Simulation summary

strontium chromium oxide (Sr₃CrO₅) (P4/ncc) | r2SCAN | ρ_calc 4.76 g/cc | E_compound − E_competing phases 15 meV atom⁻¹ | cohesive energy 5.40 eV/atom
MnSn₂V₈WO₂₈ (P1̄) | r2SCAN | volume 16.1 Å³ per atom
BaRu(SO4)2 (C2/m) | HSEsol | ΔHf -1.78 eV/atom
CsBeNbSe4 (I-4) | HSE06 | calculated energy gap 2.35 eV